crystal & space group & case & method & remark & result \\
\hline
rhombohedral Ga$_{8}$NAs$_{7}$ & R3, no. 146 & neutral N$_\text{As}$ defect (site 2 of 3), 32-site supercell & r2SCAN & - & mean outward shift of the defect site's first shell of neighbours -0.370 Å; largest shift of a host atom 0.428 Å \\
orthorhombic ordered W$_{0.1875}$Mo$_{0.8125}$ & Amm2, no. 38 & neutral Mo$_\text{W}$ defect (next to 7 Mo and 1 W), 32-site supercell & r2SCAN & - & mean outward shift of the defect site's first shell of neighbours -0.002 Å; largest shift of a host atom 0.003 Å \\
rhombohedral SrB$_{2}$PbO$_{6}$ & R$\bar{3}$, no. 148 & neutral V$_\text{O}$ defect, 40-site supercell & r2SCAN & - & mean outward shift of the defect site's first shell of neighbours 0.269 Å; largest shift of a host atom 0.643 Å \\
cubic ordered Hf$_{0.5}$Zr$_{0.5}$V$_{2}$ & F$\bar{4}$3m, no. 216 & neutral v$_\text{Hf}$ defect, 24-site supercell & r2SCAN & - & mean outward shift of the defect site's first shell of neighbours 0.109 Å; largest shift of a host atom 0.210 Å \\
monoclinic Co-Pd-Ni compound CoPdNi$_{2}$ & Cm, no. 8 & neutral Co$_\text{Pd}$ defect, 36-site supercell & r2SCAN & - & mean outward shift of the defect site's first shell of neighbours -0.032 Å; largest shift of a host atom 0.035 Å \\
orthorhombic Ti-Ru-Zn compound Ti$_{5}$Ru$_{6}$Zn & Immm, no. 71 & neutral Zn$_\text{Ti}$ defect (site 1 of 3), 24-site supercell & r2SCAN & - & mean outward shift of the defect site's first shell of neighbours 0.013 Å; largest shift of a host atom 0.055 Å \\
Li2SiO3 & Cmc21 & neutral Li-on-Si antisite, 36-atom cell & r2SCAN & - & mean outward shift of the defect site's first shell of neighbours 0.141 Å; largest shift of a host atom 0.400 Å \\
hexagonal TiNbWN$_{3}$ (titanium niobium tungsten nitride) & P$\bar{6}$, no. 174 & neutral V$_\text{W}$ defect, 36-site supercell & r2SCAN & - & mean outward shift of the defect site's first shell of neighbours 0.111 Å; largest shift of a host atom 0.122 Å \\
monoclinic ordered Sn$_{0.6}$Si$_{0.4}$ & Cm, no. 8 & neutral V$_\text{Sn}$ defect (site 5 of 6), 30-site supercell & r2SCAN & - & mean outward shift of the defect site's first shell of neighbours -0.499 Å; largest shift of a host atom 0.561 Å \\
In2CuMnS4 & I-42m & neutral S vacancy, 32-atom cell & r2SCAN & - & mean outward shift of the defect site's first shell of neighbours -0.218 Å; largest shift of a host atom 0.755 Å \\
hexagonal Zr-Pt-Ga compound Zr$_{2}$PtGa$_{3}$ & P6$_{3}$/mmc, no. 194 & neutral V$_\text{Ga}$ defect, 36-site supercell & r2SCAN & - & mean outward shift of the defect site's first shell of neighbours -0.052 Å; largest shift of a host atom 0.197 Å \\
monoclinic Ag-In-Sn compound Ag$_{3}$In$_{5}$Sn & Cm, no. 8 & neutral Ag$_\text{In}$ defect (site 3 of 5), 27-site supercell & r2SCAN & - & mean outward shift of the defect site's first shell of neighbours -0.057 Å; largest shift of a host atom 0.194 Å \\
In5GaS8 & I-4 & neutral In vacancy (6-fold site), 28-atom cell & r2SCAN & - & mean outward shift of the defect site's first shell of neighbours 0.065 Å; largest shift of a host atom 1.300 Å \\
rhombohedral Mg$_{2}$GeO$_{4}$ & R$\bar{3}$, no. 148 & neutral V$_\text{Mg}$ defect (site 2 of 2), 42-site supercell & r2SCAN & - & mean outward shift of the defect site's first shell of neighbours 0.550 Å; largest shift of a host atom 1.288 Å \\
monoclinic ordered Mg$_{0.5}$Hg$_{0.5}$Se & P2$_{1}$/m, no. 11 & neutral V$_\text{Mg}$ defect, 32-site supercell & r2SCAN & - & mean outward shift of the defect site's first shell of neighbours -0.002 Å; largest shift of a host atom 0.373 Å \\
hexagonal Ca-Fe-Ni compound CaFe$_{2}$Ni$_{3}$ & P6/mmm, no. 191 & neutral V$_\text{Ni}$ defect, 36-site supercell & r2SCAN & - & mean outward shift of the defect site's first shell of neighbours 0.033 Å; largest shift of a host atom 0.072 Å \\
rhombohedral Sc$_{2}$CdSnO$_{6}$ (scandium cadmium tin oxide) & R3, no. 146 & neutral V$_\text{Cd}$ defect, 40-site supercell & r2SCAN & - & mean outward shift of the defect site's first shell of neighbours 0.112 Å; largest shift of a host atom 0.210 Å \\
PbBi3Fe3TiO12 & P1 & neutral O vacancy (site 10 of 12), 40-atom cell & r2SCAN & not the ground state; doubtful: the result may have an error that comes from the set-up or the analysis & mean outward shift of the defect site's first shell of neighbours 0.130 Å \\
orthorhombic La$_{3}$ZnO (lanthanum zinc oxide) & Imma, no. 74 & neutral La$_\text{Zn}$ defect, 30-site supercell & r2SCAN & - & mean outward shift of the defect site's first shell of neighbours 0.032 Å; largest shift of a host atom 0.121 Å \\
NbRuAu & Cmcm & neutral Nb vacancy, 36-atom cell & r2SCAN & - & mean outward shift of the defect site's first shell of neighbours -0.015 Å; largest shift of a host atom 0.097 Å \\
monoclinic NbW$_{2}$MoSe$_{8}$ (niobium tungsten molybdenum selenide) & Cm, no. 8 & neutral V$_\text{W}$ defect (site 1 of 2), 24-site supercell & r2SCAN+D3(BJ) & - & mean outward shift of the defect site's first shell of neighbours 0.080 Å; largest shift of a host atom 0.523 Å \\
cubic LiLuNiGe (lithium lutetium nickel germanide) & F$\bar{4}$3m, no. 216 & neutral V$_\text{Lu}$ defect, 32-site supercell & r2SCAN & - & mean outward shift of the defect site's first shell of neighbours -0.471 Å; largest shift of a host atom 0.989 Å \\
trigonal Ti-W compound Ti$_{2}$W & P$\bar{3}$m1, no. 164 & neutral Ti$_\text{W}$ defect, 27-site supercell & r2SCAN & - & mean outward shift of the defect site's first shell of neighbours 0.071 Å; largest shift of a host atom 0.104 Å \\
tetragonal Sr-Au-Zn-Ga compound SrAuZnGa$_{2}$ & I$\bar{4}$m2, no. 119 & neutral V$_\text{Au}$ defect, 25-site supercell & r2SCAN & - & mean outward shift of the defect site's first shell of neighbours -0.053 Å; largest shift of a host atom 0.191 Å \\